Simulation summary

Sr2Ag6Sn [P-3m1] was studied in r2SCAN, where its real permittivity ε′ at 633 nm equals -12 and its imaginary part of the dielectric constant at a wavelength of 633 nm equals 16.